Relaxed structures from a DFT study of interstitial O at the Lomer edge dislocation in Ge (Fd-3m)

They can include metastable forms and reference structures, such as a clean host or a free molecule. Learned potentials proposed many of the starting structures, and made any amorphous part.

The defect in the dipole's cell (Ge560O, charge -2), relaxed in r2SCAN:
561
Lattice="19.962 -20.1924 -2.0262 19.9653 20.1924 1.9898 0 0 16.0607" pbc="T T T"
Ge 20.085 -18.014 -0.009
Ge 22.18 -16.575 -0.016
Ge 18.224 -16.503 0.006
Ge 20.5 -12.261 -0.014
Ge 24.511 -12.271 -0.021
Ge 16.587 -12.209 -0.013
Ge 12.654 -12.084 -0.012
Ge 10.639 -10.762 -0.01
Ge 14.66 -10.763 -0.013
Ge 18.562 -10.792 -0.014
Ge 22.511 -10.818 -0.018
Ge 26.576 -10.848 -0.024
Ge 8.646 -6.768 -0.008
Ge 12.646 -6.766 -0.012
Ge 16.525 -6.604 -0.013
Ge 20.403 -6.495 -0.017
Ge 24.428 -6.459 -0.022
Ge 28.536 -6.328 -0.026
Ge 32.64 -6.31 -0.03
Ge 10.645 -5.471 -0.01
Ge 6.78 -5.259 -0.008
Ge 14.512 -5.26 -0.012
Ge 18.367 -5.057 -0.015
Ge 22.342 -5.035 -0.018
Ge 26.393 -4.959 -0.023
Ge 34.791 -4.945 -0.033
Ge 30.575 -4.801 -0.028
Ge 9.416 -1.307 -0.009
Ge 11.906 -1.308 -0.01
Ge 5.671 -0.819 -0.004
Ge 15.665 -0.819 -0.014
Ge 32.964 -0.764 -0.031
Ge 1.686 -0.744 -0.001
Ge 19.685 -0.748 -0.018
Ge 23.706 -0.697 -0.019
Ge 37.683 -0.669 -0.037
Ge 27.814 -0.559 -0.025
O 34.68 -0.251 -0.022
Ge 19.69 -19.431 1.989
Ge 18.383 -15.103 2.011
Ge 22.351 -15.146 1.993
Ge 20.415 -13.678 2
Ge 24.44 -13.733 1.988
Ge 16.515 -13.586 1.992
Ge 10.642 -9.423 1.998
Ge 14.663 -9.421 1.995
Ge 18.563 -9.396 1.993
Ge 22.508 -9.368 1.99
Ge 26.57 -9.351 1.985
Ge 30.601 -9.336 1.981
Ge 8.627 -8.1 2
Ge 12.656 -8.099 1.996
Ge 16.589 -7.976 1.994
Ge 20.496 -7.921 1.992
Ge 24.508 -7.92 1.988
Ge 28.576 -7.834 1.985
Ge 10.65 -4.169 1.998
Ge 6.872 -3.897 2
Ge 14.432 -3.897 1.997
Ge 18.185 -3.64 1.992
Ge 22.155 -3.606 1.989
Ge 26.249 -3.502 1.986
Ge 34.913 -3.465 1.961
Ge 30.532 -3.315 2.016
Ge 8.877 -2.593 1.998
Ge 12.426 -2.597 1.999
Ge 5.193 -2.213 2.002
Ge 16.114 -2.214 1.994
Ge 20.061 -2.15 1.99
Ge 24.063 -2.109 1.989
Ge 32.822 -2.074 2.036
Ge 37.141 -2.074 1.952
Ge 28.214 -1.976 1.99
Ge 8.29 1.976 2.003
Ge 13.023 1.975 1.995
Ge 4.128 2.121 2.01
Ge 17.179 2.117 1.989
Ge 21.183 2.159 1.988
Ge 25.132 2.222 1.983
Ge 36.131 2.296 2.033
Ge 28.812 2.623 1.993
Ge 32.383 2.572 1.978
Ge 10.656 3.246 2
Ge 6.319 3.502 2.005
Ge 14.989 3.506 1.993
Ge 19.086 3.616 1.99
Ge 23.059 3.649 1.985
Ge 26.804 3.915 1.988
Ge 34.379 3.901 1.972
Ge 30.615 4.165 1.978
Ge 8.626 7.827 2.001
Ge 12.666 7.832 1.996
Ge 16.738 7.931 1.991
Ge 20.748 7.933 1.986
Ge 24.654 7.987 1.984
Ge 28.591 8.104 1.981
Ge 10.645 9.34 1.998
Ge 14.673 9.356 1.995
Ge 18.738 9.383 1.989
Ge 22.681 9.408 1.985
Ge 26.584 9.427 1.983
Ge 24.731 13.591 1.983
Ge 20.848 13.711 1.988
Ge 16.81 13.757 1.992
Ge 22.891 15.141 1.986
Ge 18.906 15.171 1.99
Ge 20.052 -18.03 3.999
Ge 22.158 -16.585 3.995
Ge 18.17 -16.547 3.998
Ge 20.5 -12.258 4.006
Ge 24.51 -12.27 3.996
Ge 16.583 -12.211 4
Ge 12.653 -12.083 4.005
Ge 10.638 -10.761 4.006
Ge 14.66 -10.762 4.003
Ge 18.559 -10.793 4
Ge 22.511 -10.816 4
Ge 26.576 -10.849 3.993
Ge 8.646 -6.768 4.007
Ge 12.646 -6.767 4.004
Ge 16.526 -6.603 4.002
Ge 20.402 -6.495 3.999
Ge 24.429 -6.458 3.994
Ge 28.533 -6.335 4.003
Ge 32.648 -6.306 3.985
Ge 10.645 -5.471 4.006
Ge 6.781 -5.26 4.008
Ge 14.512 -5.26 4.004
Ge 18.367 -5.057 4
Ge 22.343 -5.036 3.997
Ge 26.394 -4.959 3.995
Ge 34.803 -4.936 3.971
Ge 30.569 -4.817 4.016
Ge 9.405 -1.306 4.006
Ge 11.899 -1.304 4.005
Ge 5.64 -0.817 4.011
Ge 15.664 -0.819 4.001
Ge 1.608 -0.74 4.012
Ge 19.685 -0.748 3.998
Ge 23.707 -0.697 3.997
Ge 37.497 -0.683 3.974
Ge 27.806 -0.555 3.993
Ge 33.353 -0.571 3.969
Ge 7.871 0.56 4.009
Ge 13.436 0.562 4.003
Ge 3.765 0.701 4.014
Ge 17.536 0.705 3.997
Ge 21.559 0.758 3.996
Ge 25.579 0.828 3.993
Ge 35.61 0.821 3.975
Ge 29.341 1.313 3.987
Ge 31.834 1.306 3.993
Ge 10.651 4.781 4.007
Ge 6.449 4.963 4.013
Ge 14.848 4.965 4
Ge 18.9 5.046 3.997
Ge 22.876 5.067 3.992
Ge 26.727 5.275 3.995
Ge 34.461 5.265 3.982
Ge 30.606 5.474 3.985
Ge 8.604 6.314 4.01
Ge 12.696 6.319 4.004
Ge 16.814 6.468 4
Ge 20.84 6.505 3.994
Ge 24.714 6.617 3.994
Ge 28.603 6.769 3.987
Ge 32.601 6.778 3.987
Ge 18.739 10.836 3.996
Ge 22.684 10.804 3.993
Ge 26.587 10.77 3.99
Ge 14.672 10.857 4.002
Ge 24.661 12.218 3.991
Ge 16.736 12.287 3.998
Ge 20.752 12.282 3.994
Ge 12.658 12.371 4.005
Ge 19.083 16.608 3.996
Ge 23.08 16.558 3.996
Ge 21.205 18.049 3.992
Ge 19.682 -19.439 6.004
Ge 22.34 -15.153 6.003
Ge 18.354 -15.131 6.007
Ge 20.397 -13.696 6.005
Ge 24.432 -13.738 6
Ge 16.514 -13.582 6.009
Ge 10.641 -9.423 6.013
Ge 14.663 -9.42 6.01
Ge 18.561 -9.397 6.008
Ge 22.51 -9.364 6.005
Ge 26.569 -9.353 6.003
Ge 30.604 -9.335 5.996
Ge 8.627 -8.1 6.015
Ge 12.656 -8.099 6.011
Ge 16.589 -7.975 6.009
Ge 20.495 -7.922 6.007
Ge 24.511 -7.918 6.003
Ge 28.575 -7.839 6.006
Ge 10.649 -4.168 6.013
Ge 6.87 -3.897 6.015
Ge 14.431 -3.895 6.011
Ge 18.186 -3.64 6.007
Ge 22.158 -3.606 6.003
Ge 26.256 -3.499 6.001
Ge 34.943 -3.488 5.989
Ge 30.59 -3.246 5.996
Ge 8.875 -2.594 6.014
Ge 12.423 -2.595 6.013
Ge 5.188 -2.214 6.017
Ge 16.114 -2.214 6.009
Ge 20.061 -2.149 6.006
Ge 24.066 -2.108 6.005
Ge 37.14 -2.102 5.982
Ge 28.223 -1.969 5.999
Ge 32.968 -1.97 5.99
Ge 8.282 1.975 6.017
Ge 13.021 1.975 6.011
Ge 4.111 2.117 6.023
Ge 17.178 2.117 6.004
Ge 21.182 2.159 6.003
Ge 25.129 2.223 5.999
Ge 36.054 2.22 5.985
Ge 28.82 2.603 5.996
Ge 32.371 2.598 5.996
Ge 10.652 3.246 6.014
Ge 6.309 3.499 6.019
Ge 14.988 3.506 6.008
Ge 19.086 3.616 6.005
Ge 23.057 3.651 6.001
Ge 26.813 3.904 5.998
Ge 34.375 3.904 5.992
Ge 30.598 4.173 5.994
Ge 8.625 7.827 6.017
Ge 12.666 7.832 6.012
Ge 16.738 7.931 6.007
Ge 20.747 7.933 6.001
Ge 24.653 7.989 6.001
Ge 28.591 8.104 5.995
Ge 10.645 9.339 6.015
Ge 14.673 9.356 6.01
Ge 18.738 9.383 6.003
Ge 22.68 9.409 6.001
Ge 26.584 9.427 5.997
Ge 24.732 13.589 5.999
Ge 20.849 13.71 6.002
Ge 16.812 13.755 6.004
Ge 22.892 15.138 6.001
Ge 18.908 15.17 6.001
Ge 20.052 -18.03 8.011
Ge 22.158 -16.585 8.009
Ge 18.17 -16.548 8.015
Ge 20.499 -12.26 8.006
Ge 24.508 -12.274 8.006
Ge 16.583 -12.212 8.018
Ge 12.653 -12.083 8.017
Ge 26.572 -10.855 8.005
Ge 10.638 -10.762 8.02
Ge 14.659 -10.762 8.017
Ge 18.559 -10.793 8.015
Ge 22.51 -10.818 8.007
Ge 8.646 -6.768 8.023
Ge 12.646 -6.766 8.019
Ge 16.526 -6.603 8.017
Ge 20.403 -6.495 8.013
Ge 24.432 -6.457 8.009
Ge 28.549 -6.317 8.005
Ge 32.649 -6.306 8
Ge 10.645 -5.471 8.021
Ge 6.78 -5.259 8.023
Ge 14.512 -5.259 8.018
Ge 18.368 -5.057 8.016
Ge 22.345 -5.036 8.012
Ge 26.399 -4.957 8.008
Ge 34.806 -4.95 7.997
Ge 30.596 -4.779 8.003
Ge 9.404 -1.305 8.022
Ge 11.898 -1.303 8.02
Ge 5.636 -0.818 8.026
Ge 15.664 -0.819 8.016
Ge 1.603 -0.743 8.029
Ge 19.685 -0.748 8.013
Ge 23.708 -0.697 8.012
Ge 37.489 -0.688 7.994
Ge 27.808 -0.555 8.005
Ge 33.378 -0.554 7.999
Ge 7.867 0.56 8.024
Ge 13.436 0.562 8.018
Ge 3.76 0.7 8.029
Ge 17.536 0.706 8.012
Ge 21.559 0.758 8.011
Ge 25.579 0.828 8.007
Ge 35.611 0.827 7.997
Ge 29.346 1.31 8.003
Ge 31.841 1.31 8.002
Ge 10.649 4.78 8.021
Ge 6.443 4.96 8.026
Ge 14.848 4.965 8.015
Ge 18.9 5.046 8.012
Ge 22.875 5.068 8.008
Ge 26.731 5.268 8.005
Ge 34.466 5.267 8
Ge 30.601 5.477 8.002
Ge 8.6 6.312 8.024
Ge 12.695 6.317 8.019
Ge 16.814 6.468 8.015
Ge 20.839 6.507 8.01
Ge 24.718 6.613 8.006
Ge 28.6 6.772 8.004
Ge 32.6 6.774 8.001
Ge 18.739 10.836 8.011
Ge 22.683 10.805 8.008
Ge 26.588 10.769 8.006
Ge 14.673 10.856 8.018
Ge 24.662 12.217 8.007
Ge 16.737 12.287 8.012
Ge 20.752 12.283 8.009
Ge 12.663 12.372 8.019
Ge 19.093 16.6 8.012
Ge 23.078 16.557 8.009
Ge 21.2 18.045 8.009
Ge 19.69 -19.431 10.02
Ge 18.381 -15.105 10.004
Ge 22.35 -15.146 10.013
Ge 20.414 -13.68 10.011
Ge 24.439 -13.734 10.013
Ge 16.515 -13.586 10.026
Ge 10.642 -9.424 10.028
Ge 14.663 -9.421 10.025
Ge 18.563 -9.396 10.022
Ge 22.507 -9.369 10.017
Ge 26.568 -9.356 10.008
Ge 30.604 -9.336 10.009
Ge 8.627 -8.101 10.03
Ge 12.656 -8.099 10.026
Ge 16.59 -7.976 10.024
Ge 20.496 -7.922 10.021
Ge 24.508 -7.921 10.015
Ge 28.573 -7.841 10.004
Ge 10.649 -4.168 10.028
Ge 6.87 -3.897 10.03
Ge 14.43 -3.895 10.026
Ge 18.186 -3.64 10.022
Ge 22.158 -3.606 10.019
Ge 26.255 -3.499 10.015
Ge 34.943 -3.488 10.006
Ge 30.59 -3.246 10.008
Ge 8.875 -2.594 10.029
Ge 12.423 -2.595 10.027
Ge 5.188 -2.214 10.033
Ge 16.114 -2.214 10.024
Ge 20.061 -2.149 10.021
Ge 24.066 -2.108 10.02
Ge 37.14 -2.101 10.005
Ge 28.223 -1.969 10.011
Ge 32.968 -1.971 10.007
Ge 8.281 1.975 10.032
Ge 13.022 1.974 10.026
Ge 4.111 2.117 10.037
Ge 17.178 2.117 10.019
Ge 21.182 2.159 10.018
Ge 25.129 2.224 10.014
Ge 36.054 2.22 10.01
Ge 28.82 2.604 10.01
Ge 32.371 2.598 10.008
Ge 10.652 3.245 10.029
Ge 6.308 3.499 10.033
Ge 14.989 3.506 10.023
Ge 19.086 3.616 10.02
Ge 23.057 3.651 10.016
Ge 26.813 3.904 10.012
Ge 34.375 3.904 10.009
Ge 30.598 4.174 10.01
Ge 8.626 7.826 10.03
Ge 12.667 7.831 10.026
Ge 16.738 7.931 10.022
Ge 20.747 7.934 10.017
Ge 24.653 7.988 10.012
Ge 28.591 8.104 10.013
Ge 10.646 9.338 10.028
Ge 14.674 9.355 10.025
Ge 18.737 9.384 10.019
Ge 22.68 9.409 10.014
Ge 26.584 9.427 10.014
Ge 24.732 13.59 10.014
Ge 16.816 13.749 10.023
Ge 20.85 13.709 10.019
Ge 22.891 15.14 10.016
Ge 18.908 15.168 10.02
Ge 20.085 -18.014 12.018
Ge 22.18 -16.574 12.02
Ge 18.222 -16.504 12.009
Ge 20.5 -12.262 12.026
Ge 24.511 -12.271 12.023
Ge 16.587 -12.21 12.031
Ge 12.654 -12.084 12.034
Ge 10.639 -10.762 12.036
Ge 14.66 -10.763 12.032
Ge 18.562 -10.792 12.03
Ge 22.51 -10.818 12.025
Ge 26.576 -10.85 12.02
Ge 8.646 -6.768 12.037
Ge 12.646 -6.767 12.034
Ge 16.526 -6.604 12.032
Ge 20.402 -6.495 12.028
Ge 24.428 -6.459 12.022
Ge 28.532 -6.336 12.006
Ge 32.648 -6.306 12.014
Ge 10.645 -5.471 12.036
Ge 6.781 -5.26 12.037
Ge 14.513 -5.26 12.033
Ge 18.367 -5.057 12.03
Ge 22.343 -5.036 12.027
Ge 26.393 -4.96 12.021
Ge 34.803 -4.936 12.023
Ge 30.569 -4.817 11.989
Ge 9.405 -1.306 12.037
Ge 11.899 -1.304 12.035
Ge 5.64 -0.818 12.041
Ge 15.665 -0.819 12.031
Ge 1.608 -0.74 12.045
Ge 19.684 -0.748 12.028
Ge 23.707 -0.697 12.026
Ge 37.497 -0.683 12.014
Ge 27.805 -0.555 12.016
Ge 33.352 -0.571 12.028
Ge 7.871 0.56 12.039
Ge 13.437 0.562 12.033
Ge 3.765 0.701 12.044
Ge 17.536 0.706 12.027
Ge 21.559 0.758 12.026
Ge 25.578 0.828 12.022
Ge 35.61 0.82 12.02
Ge 29.341 1.312 12.019
Ge 31.834 1.306 12.011
Ge 10.651 4.781 12.036
Ge 6.448 4.962 12.04
Ge 14.849 4.964 12.031
Ge 18.9 5.046 12.027
Ge 22.876 5.067 12.023
Ge 26.727 5.275 12.015
Ge 34.461 5.265 12.018
Ge 30.606 5.474 12.02
Ge 8.604 6.313 12.038
Ge 12.696 6.317 12.034
Ge 16.814 6.468 12.03
Ge 20.84 6.506 12.025
Ge 24.714 6.617 12.019
Ge 28.603 6.769 12.022
Ge 32.601 6.778 12.014
Ge 18.739 10.836 12.029
Ge 22.684 10.804 12.023
Ge 26.587 10.769 12.021
Ge 14.673 10.855 12.032
Ge 24.662 12.217 12.022
Ge 16.737 12.287 12.032
Ge 20.753 12.282 12.026
Ge 12.663 12.371 12.034
Ge 19.093 16.6 12.03
Ge 23.078 16.557 12.025
Ge 21.2 18.045 12.028
Ge 19.807 -19.416 14.034
Ge 18.376 -15.112 14.038
Ge 22.352 -15.147 14.034
Ge 20.412 -13.685 14.036
Ge 24.44 -13.733 14.031
Ge 16.521 -13.581 14.04
Ge 10.642 -9.423 14.043
Ge 14.663 -9.421 14.04
Ge 18.563 -9.397 14.038
Ge 22.508 -9.369 14.034
Ge 26.57 -9.352 14.028
Ge 30.602 -9.336 14.024
Ge 8.627 -8.1 14.045
Ge 12.657 -8.099 14.041
Ge 16.59 -7.976 14.039
Ge 20.496 -7.922 14.037
Ge 24.508 -7.92 14.032
Ge 28.576 -7.834 14.024
Ge 10.65 -4.169 14.043
Ge 6.872 -3.897 14.045
Ge 14.432 -3.897 14.04
Ge 18.186 -3.64 14.038
Ge 22.156 -3.606 14.034
Ge 26.249 -3.502 14.029
Ge 34.913 -3.466 14.034
Ge 30.532 -3.315 13.988
Ge 8.877 -2.593 14.045
Ge 12.426 -2.597 14.041
Ge 5.193 -2.213 14.05
Ge 16.114 -2.214 14.039
Ge 20.06 -2.15 14.036
Ge 24.063 -2.109 14.034
Ge 32.823 -2.073 13.961
Ge 37.14 -2.075 14.035
Ge 28.213 -1.975 14.02
Ge 8.291 1.976 14.046
Ge 13.023 1.975 14.041
Ge 4.128 2.121 14.049
Ge 17.179 2.117 14.034
Ge 21.183 2.16 14.033
Ge 25.131 2.222 14.03
Ge 36.129 2.294 13.963
Ge 28.812 2.623 14.013
Ge 32.382 2.573 14.026
Ge 10.656 3.247 14.043
Ge 6.319 3.501 14.047
Ge 14.989 3.506 14.039
Ge 19.086 3.616 14.035
Ge 23.059 3.649 14.032
Ge 26.804 3.915 14.022
Ge 34.379 3.902 14.029
Ge 30.615 4.165 14.026
Ge 8.626 7.827 14.045
Ge 12.666 7.831 14.041
Ge 16.738 7.931 14.037
Ge 20.748 7.933 14.032
Ge 24.654 7.987 14.029
Ge 28.591 8.104 14.028
Ge 10.645 9.338 14.043
Ge 14.673 9.356 14.041
Ge 18.738 9.383 14.035
Ge 22.681 9.408 14.031
Ge 26.584 9.427 14.029
Ge 24.732 13.59 14.029
Ge 20.849 13.71 14.034
Ge 16.812 13.755 14.042
Ge 22.892 15.139 14.031
Ge 18.908 15.17 14.039
Ge 13.437 0.562 16.049
Ge 17.537 0.706 16.042
Ge 21.559 0.758 16.041
Ge 25.581 0.822 16.038
Ge 35.979 0.987 16.029
Ge 31.765 1.316 16.032
Ge 29.298 1.351 16.033
Ge 14.849 4.965 16.046
Ge 18.9 5.045 16.042
Ge 22.877 5.067 16.038
Ge 26.73 5.272 16.035
Ge 34.47 5.27 16.031
Ge 30.607 5.471 16.033
Ge 12.696 6.318 16.049
Ge 16.814 6.468 16.045
Ge 20.841 6.506 16.04
Ge 24.717 6.615 16.037
Ge 28.605 6.768 16.035
Ge 32.602 6.775 16.031
Ge 18.739 10.836 16.043
Ge 22.684 10.804 16.039
Ge 26.587 10.77 16.036
Ge 14.672 10.857 16.048
Ge 24.661 12.218 16.037
Ge 16.736 12.287 16.047
Ge 20.752 12.282 16.041
Ge 12.658 12.371 16.048
Ge 19.083 16.608 16.046
Ge 23.08 16.557 16.038
Ge 21.205 18.049 16.045
Ge 7.889 0.561 16.055
Ge 3.81 0.704 16.059
Ge 10.651 4.78 16.052
Ge 6.449 4.962 16.057
Ge 8.604 6.314 16.054
